r2SCAN+rVV10 predicts that ordered Mg0.25Hg0.25Zn0.5Te (space group I-4, #82) has a cell volume per atom of 30.9 Å3/atom.
DFT (r2SCAN) gives Cu2O6Sr3 (space group I4/mmm, #139) a cell volume per atom of 13.3 Å3/atom.
DFT (r2SCAN) predicts that Mg5InGa6Al3Te20 (space group C2) has a cell volume per atom of 32.9 Å3/atom.
DFT (PBEsol) gives ScGaW3O12 (space group P213) a cell volume per atom of 18.1 Å3/atom.